1. amorphous 1:2:1 indium-gallium-zinc oxide, 36 Ga atoms, quenched structure 8, no defects: DFT (r2SCAN) (remark: such values missed their lab check; a learned potential made the glass) mean absolute ⁷¹Ga NQCC (C_Q) over all Ga nuclei 14.3 MHz, mean absolute ⁷¹Ga C_Q of the 18 GaO4 sites 14.6 MHz, mean absolute ⁷¹Ga C_Q of the 16 GaO5 sites 13.9 MHz
2. amorphous 10:1:1 indium-gallium-zinc oxide, 6 Ga atoms, quenched structure 7, no defects: HSE06 on r2SCAN geometries (remark: such values missed their lab check; a learned potential made the glass) mean absolute ⁷¹Ga NQCC (C_Q) over all Ga nuclei 15.1 MHz, mean absolute ⁷¹Ga C_Q of the 4 GaO4 sites 13.6 MHz